Calculated properties

With r²SCAN, we obtain for diffusion of interstitial nitrogen in tantalum carbide (space group Fm-3m) (at the highest saddle for diffusion in three dimensions, N next to 4 C and 4 Ta) (remark: rough, from a coarse k-mesh) a relaxation volume of 9.5 Å³.
With DD-r2SCAN, we obtain for substitutional cobalt on the hafnium site in monoclinic hafnia (in its lowest form at each charge) (remark: not checked against measurements) a relaxation volume (charge -2, Fermi level at the valence band top) of 3.6 Å³ and a relaxation volume (charge -2, Fermi level at the conduction band bottom) of 1.1 Å³.
With HSE, we obtain for interstitial La in Si2N2O (space group Cmc21) (in the lowest form on its migration path) (remark: not checked against measurements) a relaxation volume (charge +3, Fermi level at the valence band top) of 6.5 Å³ and a relaxation volume (charge +3, Fermi level at the conduction band bottom) of 34.3 Å³.
With GGA-PBEsol, we obtain for an interstitial indium atom in c-silicon (in the lowest form on its migration path) (remark: a rival form or path lies close; the same calculation in r2SCAN missed its lab check) a relaxation volume (charge +1, Fermi level at the valence band top) of 19.5 Å³ and a relaxation volume (charge +1, Fermi level at the conduction band bottom) of 16.5 Å³.
Calculations on Cl on Si's site in PdSi (space group Pnma) with r²SCAN yield a relaxation volume (192-site supercell) of 9.8 Å³, a distance from the defect atom to the nearest Pd atom of 2.51 Å, a displacement of the Cl defect atom from the center of its site of 0.31 Å and a Bader charge of the Cl defect atom of -0.53 e.
Calculations on a defect pair of substitutional boron on the silicon site and substitutional carbon on the silicon site in α-quartz silica (space group P3221) (in its lowest form at each charge) with DD-r2SCAN (remark: the pair may not be bound; not checked against measurements) yield a relaxation volume (charge -1, Fermi level at the valence band top) of -47.4 Å³, a relaxation volume (charge -1, Fermi level at the conduction band bottom) of -68.1 Å³, a slope of the formation energy with tensile biaxial strain in the (001) plane (charge -1, Fermi level at the valence band top) of 175 meV/%, a slope of the formation energy with tensile strain under uniaxial stress along [100] (charge -1, Fermi level at the valence band top, minimum over orientations) of 46 meV/% and a slope of the formation energy with tensile strain under uniaxial stress along [100] (charge -1, Fermi level at the valence band top, maximum over orientations) of 108 meV/%.
Calculations on Li on Zn's site next to a vacancy of Zn in wurtzite ZnO (space group P63mc) (in the lowest form on its migration path) with r²SCAN (remark: the pair may not be bound; a rival form or path lies close; an unsure charge correction; not checked against measurements) yield a relaxation volume (charge -3, Fermi level at the valence band top) of -2.0 Å³ and a relaxation volume (charge -3, Fermi level at the conduction band bottom) of -6.9 Å³.
With HSE, we obtain for Ge on Al's site next to interstitial N in wurtzite AlN (space group P63mc) (in its lowest form at each charge) (remark: not checked against measurements) a relaxation volume (charge +1, Fermi level at the valence band top) of 11.8 Å³, a relaxation volume (charge +1, Fermi level at the conduction band bottom) of 18.8 Å³, a slope of the formation energy with tensile biaxial strain in the (001) plane (charge +1, Fermi level at the valence band top) of -217 meV/%, a slope of the formation energy with tensile strain under uniaxial stress along [100] (charge +1, Fermi level at the valence band top, minimum over orientations) of -109 meV/% and a slope of the formation energy with tensile strain under uniaxial stress along [100] (charge +1, Fermi level at the valence band top, maximum over orientations) of -12 meV/%.
With r²SCAN, we obtain for N trapped at a vacancy of Rh in RhSi (space group Pnma) (N next to 3 Si and 1 Rh) (remark: rough, from a coarse k-mesh) a relaxation volume of -0.8 Å³.
With r²SCAN, we obtain for substitutional arsenic on the gallium site in α-gallium nitride (in its lowest form at each charge) (remark: not checked against measurements) a relaxation volume (charge 0) of 6.1 Å³, a slope of the formation energy with tensile biaxial strain in the (001) plane (charge 0) of -1 meV/% and a slope of the formation energy with tensile strain under uniaxial stress along [100] (charge 0) of 0 meV/%.
With HSE, we obtain for substitutional gallium on the hafnium site in ordered Hf0.5Zr0.5O2 (space group Pc) (an ordered alloy, in its lowest form at each charge) (remark: not checked against measurements) a relaxation volume (charge -1, Fermi level at the valence band top) of -0.2 Å³, a relaxation volume (charge -1, Fermi level at the conduction band bottom) of -1.9 Å³, a slope of the formation energy with tensile biaxial strain in the (001) plane (charge -1, Fermi level at the valence band top) of 5 meV/% and a slope of the formation energy with tensile strain under uniaxial stress along [100] (charge -1, Fermi level at the valence band top) of -4 meV/%.
Calculations on a defect pair of substitutional phosphorus on the silicon site and a carbon monovacancy in 4H-silicon carbide (space group P63mc) (in its lowest form at each charge) with HSE (remark: not checked against measurements) yield a relaxation volume (charge 0) of -2.4 Å³, a slope of the formation energy with tensile biaxial strain in the (001) plane (charge 0) of 249 meV/%, a slope of the formation energy with tensile strain under uniaxial stress along [100] (charge 0, minimum over orientations) of 48 meV/% and a slope of the formation energy with tensile strain under uniaxial stress along [100] (charge 0, maximum over orientations) of 200 meV/%.
Calculations on vanadium (V, which isn't a vacancy) on Co's site in Co (space group Fm-3m) with GGA-PBEsol (remark: the same calculation in RPBE missed its lab check) yield a relaxation volume of 0.4 Å³, a slope of the formation energy with tensile biaxial strain in the (111) plane of -8 meV/% and a slope of the formation energy with tensile strain under uniaxial stress along [100] of -1 meV/%.
With HSE, we obtain for P on Ge's site next to interstitial O in zinc-blende SiGe (space group F-43m) (an ordered alloy, in its lowest form at each charge) (remark: not checked against measurements) a relaxation volume (charge -1, Fermi level at the valence band top) of -0.8 Å³, a relaxation volume (charge -1, Fermi level at the conduction band bottom) of 2.0 Å³, a slope of the formation energy with tensile biaxial strain in the (001) plane (charge -1, Fermi level at the valence band top, minimum over orientations) of -14 meV/%, a slope of the formation energy with tensile biaxial strain in the (001) plane (charge -1, Fermi level at the valence band top, maximum over orientations) of 44 meV/%, a slope of the formation energy with tensile strain under uniaxial stress along [110] (charge -1, Fermi level at the valence band top, minimum over orientations) of -7 meV/% and a slope of the formation energy with tensile strain under uniaxial stress along [110] (charge -1, Fermi level at the valence band top, maximum over orientations) of 37 meV/%.
Calculations on substitutional lanthanum on the hafnium site in hafnon (hafnium silicate) (in its lowest form at each charge) with HSEsol (remark: not checked against measurements) yield a relaxation volume (charge 0) of 17.8 Å³.
With r²SCAN, we obtain for an interstitial silver atom in IGZO (space group P2/m) (with its cations ordered, in the lowest form on its migration path) (remark: a rival form or path lies close; energies and stresses disagree on it; not checked against measurements) a relaxation volume (charge +1, Fermi level at the valence band top) of 22.9 Å³ and a relaxation volume (charge +1, Fermi level at the conduction band bottom) of 26.1 Å³.